Q: What does DFT-r2SCAN give for silicon on the carbon site (Si(C)) (next to 5 Nb and 1 Ti) in monoclinic TiNb2WC2 (Pm) (substituted fraction x = 1/8)?
A: The density of states within about 0.4 eV of the Fermi level is 0.490 states/eV per atom.

Task: estimate the DFT-PBEsol result for Cd substituting for Ir in L12 TiIr3 (Pm-3m) (1 in 24).
Answer: density of states within about 0.4 eV of the Fermi level 0.690 states/eV per atom

Q: What does r2SCAN+SOC give for boron on the carbon site (B(C)) in trigonal TaMoC2 (P-3m1) (substituted fraction x = 1/18)?
A: The density of states within about 0.4 eV of the Fermi level is 0.575 states/eV per atom.

Q: What does DFT-PBEsol give for orthorhombic Mg3GaSn4 (Pmmm)?
A: The density of states within about 0.4 eV of the Fermi level is 0.446 states/eV per atom.